Simulation summary

At the rev-vdW-DF2 level, SiAsS [No. 2] (remark: without LO-TO splitting) shows a highest phonon wavenumber at q = 0 (without LO–TO splitting) of 519 cm^-1. According to r²SCAN, Y2InC [R-3m] has an E_form of -0.58 eV per atom. According to PBEsol, BaHfSb2O8 [No. 12] (remark: without LO-TO splitting) has a highest phonon wavenumber at q = 0 (without LO–TO splitting) of 833 cm^-1. According to PBEsol, TiPtGe [No. 187] has a volume per atom of 15.1 A^3/atom. According to PBEsol, YCuGe [No. 186] (keeping the YAuGe lattice) has a lowest Γ-point phonon frequency excluding acoustic modes (imaginary reported as negative) of 82.35 cm^-1. According to PBEsol, Al2AsSb [No. 31] has a bulk modulus K of 61 GPa. At the PBEsol level, AcZn2PN4 [No. 121] (+0.75% (100) biaxial strain) (remark: without LO-TO splitting) shows a highest phonon wavenumber at q = 0 (without LO–TO splitting) of 836 cm^-1. At the LDA level, Pd2AgSn [No. 225] (remark: doubtful: it includes the strain energy of another functional's geometry) shows an E_form of -0.38 eV per atom. According to PET-OMat-S (machine-learned potential), AgTlGeSe4 [No. 82] has an elastic stiffness c44 of 17.61 GPa, a Poisson's ratio νH in the Hill approximation of 0.265, a speed of sound (longitudinal, polycrystalline) of 2.777 km/s, an aggregate shear-wave velocity VS of 1.569 km/s and a Debye characteristic temperature from elastic data of 170.9 K. At the PBEsol level, CaF2 [Fm-3m] (+0.75% uniaxial strain along [110]) shows an E_strain of 0.224 meV atom⁻¹ and a σ (uniaxial, tension positive) of 0.720 GPa. At the PET-MAD-S 1.6 (machine-learned potential) level, Cs2Li4PSb [No. 25] shows a lowest Γ-point phonon frequency excluding acoustic modes (imaginary reported as negative) of 35.38 cm^-1. At the r²SCAN+rVV10 level, TaTiMoS6 [No. 156] shows a density of states within about 0.2 eV of the Fermi energy of 0.374 states/eV per atom. According to HISS, WNiCu2 [No. 99] has a density of states within about 0.2 eV of the Fermi energy of 0.488 states/eV per atom and a mean carrier speed at the Fermi energy of 5.337 10⁵ m/s. According to LDA, MgZnSe2 [Pna21] has a hole effective mass (harmonic mean over directions) of 0.376 m0. At the SCAN level, Zr3Ru3Ir3Al2In [No. 44] (remark: doubtful: it includes the strain energy of another functional's geometry) shows an E_form of -0.94 eV per atom. At the PBEsol level, BaCa2I5Br [Cm] shows an aggregate shear-wave velocity VS of 1.185 km/s and a Debye characteristic temperature from elastic data of 113.5 K.